Simulation summary

DD-r2SCAN predicts that Bi_Si in beta-Si3N4 (M_tot = 1 μ_B at q = -2, M_tot = 0 μ_B at q = -3) (remark: it has rearranged away from the named sites; one vibration describes it poorly; such values missed their lab check) has a S (q = -2, from the q = -3 geometry) of 34, an effective harmonic phonon energy of the q = -2 potential energy curve in the -2/-3 configuration coordinate diagram of 40 meV, a S (q = -3, from the q = -2 geometry) of 20, an effective harmonic phonon energy of the q = -3 potential energy curve in the -2/-3 configuration coordinate diagram of 42 meV and a FWHM at 0 K of the luminescence from hole capture by a centre of charge -3 of 0.47 eV.
HSE06-D3(BJ)//r2SCAN+rVV10 gives the reaction Mg(C5H5)2(g) + NH2* → NH(MgC5H5)* + C5H6(g) (exchange with a surface group; the two bonds swap partners) at a surface Ga atom on otherwise clean (10-10)-oriented Al0.25Ga0.75N surface (neighbouring N capped by H, 1.29 nm² simulation cell) (remark: not checked against measurements; one random arrangement of the alloy) a ΔE_rxn from the separated reactants to the separated products of -1.98 eV, a reaction energy from separated reactants to adsorbed products, before desorption of -2.71 eV and an E_des (product) of 0.73 eV.